Task: estimate the DFT-HSE06 result for Au substituting for Ge in Ge2As2Te5 [P-3m1] (1 in 8) (remark: doubtful: it includes the strain energy of another functional's geometry).
Answer: substitution energy E_sub 0.38 eV

Q: What does r2SCAN-L give for Sb substituting for Ge in Mo4AlGeC2 [P-6m2] (1 in 4) (remark: doubtful: it includes the strain energy of another functional's geometry)?
A: The substitution energy E_sub is 0.85 eV.

Task: estimate the r2SCAN+rVV10 result for a substitutional iron impurity at the chromium site (12-fold site) in Cr23C6 [Fm-3m, #225] (1 in 23).
Answer: substitution energy E_sub -0.37 eV

Task: estimate the DFT-r2SCAN result for a substitutional phosphorus impurity at the mercury site in stannite Cu2HgGeS4 (1 in 4).
Answer: substitution energy E_sub 2.04 eV

Task: estimate the DFT (LDA) result for a substitutional phosphorus impurity at the selenium site (4-fold site) in Chevrel-phase Mo6BiSe8 (1 in 16) (remark: doubtful: it includes the strain energy of another functional's geometry).
Answer: substitution energy E_sub 0.73 eV

Q: What does DFT-r2SCAN give for a substitutional nickel impurity at the copper site (site 1 of 4) in zeta-Cu10Sn3 [P6_3/m, #176] (1 in 20) (remark: doubtful)?
A: The substitution energy E_sub is 0.02 eV.

Task: estimate the optB88-vdW result for Pb substituting for Tl in PdAgTl2Cl6 [Fm-3m] (1 in 8) (remark: doubtful: it includes the strain energy of another functional's geometry).
Answer: substitution energy E_sub -0.12 eV

Task: estimate the r2SCAN+rVV10 result for a substitutional zirconium impurity at the scandium site in Lu2ScAlO6 [R3, #146] (1 in 4).
Answer: substitution energy E_sub 1.77 eV

Task: estimate the DFT-PBEsol result for a substitutional silicon impurity at the bismuth site in La3CoBi [R-3m, #166] (1 in 7).
Answer: substitution energy E_sub 1.41 eV

Task: estimate the N12 result for a substitutional germanium impurity at the indium site (6-fold site) in Ni2AgIn [P-3m1, #164] (1 in 9) (remark: doubtful: it includes the strain energy of another functional's geometry).
Answer: substitution energy E_sub -0.62 eV

Q: What does rVV10 give for Br substituting for S (site 2 of 4) in MnSb2S4 [P-1] (1 in 16) (remark: not the ground state)?
A: The substitution energy E_sub is 0.35 eV.

Task: estimate the DFT-PBEsol result for a substitutional chromium impurity at the zirconium site in reidite (ZrSiO4) [I4_1/a, #88] (1 in 8).
Answer: substitution energy E_sub 7.65 eV

Task: estimate the DFT (LDA) result for a substitutional aluminum impurity at the germanium site (site 2 of 3) in ZrNi6Ge6 [P-31m, #162] (1 in 18) (remark: doubtful: it includes the strain energy of another functional's geometry).
Answer: substitution energy E_sub -0.83 eV

Task: estimate the DFT-r2SCAN result for a substitutional gallium impurity at the antimony site in SrRu4Sb12 [Im-3, #204] (1 in 24).
Answer: substitution energy E_sub 0.72 eV

Q: What does PET-OMat-S (machine-learned potential) give for a substitutional ruthenium impurity at the silver site in AgAlS2 [P3m1, #156] (1 in 9)?
A: The substitution energy E_sub is 2.34 eV.

Task: estimate the SCAN+rVV10 result for a substitutional bismuth impurity at the tin site (next to 2 Ge and 2 Sn) in Sn2GeSi [I2_12_12_1, #24] (1 in 16) (remark: doubtful: it includes the strain energy of another functional's geometry).
Answer: substitution energy E_sub 0.58 eV

Q: What does DFT-r2SCAN give for Se substituting for Te in BaLaTe2 [R-3m] (1 in 14)?
A: The substitution energy E_sub is -0.55 eV.

Q: What does SOGGA11 give for a substitutional tin impurity at the antimony site in chalcopyrite ZnGeSb2 (1 in 16) (remark: doubtful: it includes the strain energy of another functional's geometry)?
A: The substitution energy E_sub is 0.04 eV.

Q: What does r2SCAN+rVV10 give for a substitutional magnesium impurity at the vanadium site in V2GaC MAX phase (1 in 16)?
A: The substitution energy E_sub is 1.87 eV.

Q: What does DFT-PBEsol give for As substituting for S (next to 1 Hf) in Ba2HfOS3 [Immm] (1 in 15)?
A: The substitution energy E_sub is 3.05 eV.

Q: What does PET-OMat-S (machine-learned potential) give for a substitutional titanium impurity at the tantalum site in Ta2VRh [P4_2/mmc, #131] (1 in 16)?
A: The substitution energy E_sub is -0.31 eV.

Q: What does PET-OMat-S (machine-learned potential) give for a substitutional arsenic impurity at the sulfur site (site 2 of 3) in BeZn5S3Se3 [Cm, #8] (1 in 9)?
A: The substitution energy E_sub is 1.94 eV.

Q: What does PET-OMat-S (machine-learned potential) give for a substitutional mercury impurity at the indium site in InGa2BAs4 [R3m, #160] (1 in 4)?
A: The substitution energy E_sub is 0.72 eV.

Task: estimate the r2SCAN+SOC result for a substitutional lead impurity at the tin site in V3Sn [P4/mmm, #123] (1 in 8) (remark: doubtful: it includes the strain energy of another functional's geometry).
Answer: substitution energy E_sub 1.09 eV

Q: What does DFT (LDA) give for a substitutional antimony impurity at the tellurium site in Cd2HgSeTe2 [C2, #5] (1 in 8) (remark: doubtful: it includes the strain energy of another functional's geometry)?
A: The substitution energy E_sub is 0.94 eV.

Task: estimate the DFT-PBEsol result for Ru substituting for Nb in KNaEuNbO5 [P4/nmm] (1 in 4).
Answer: substitution energy E_sub 6.80 eV

Task: estimate the DFT-HSE06 result for a substitutional zirconium impurity at the tantalum site (next to 10 Co and 2 Rh) in Ta3RhCo8 [P2/m, #10] (1 in 6).
Answer: substitution energy E_sub 0.08 eV

Task: estimate the DFT (LDA) result for I substituting for Te (site 1 of 3) in Y3GeTe2 [C2/m] (1 in 12) (remark: doubtful: it includes the strain energy of another functional's geometry).
Answer: substitution energy E_sub 0.68 eV

Q: What does DFT-r2SCAN give for Be substituting for Si in stishovite (SiO2) [P42/mnm] (1 in 16)?
A: The substitution energy E_sub is 5.68 eV.

Q: What does r2SCAN+SOC give for a substitutional arsenic impurity at the sulfur site in Ag3SbS2Se2 [C2, #5] (1 in 8) (remark: doubtful: it includes the strain energy of another functional's geometry)?
A: The substitution energy E_sub is 1.18 eV.

Q: What does vdW-DF-C09 give for a substitutional bismuth impurity at the antimony site in Sc4SbTe3 [Cmmm, #65] (1 in 4) (remark: doubtful: it includes the strain energy of another functional's geometry)?
A: The substitution energy E_sub is 0.66 eV.

Q: What does AM05 give for a substitutional gallium impurity at the boron site in Pt3B2 [R-3c, #167] (1 in 16) (remark: doubtful: it includes the strain energy of another functional's geometry)?
A: The substitution energy E_sub is 0.33 eV.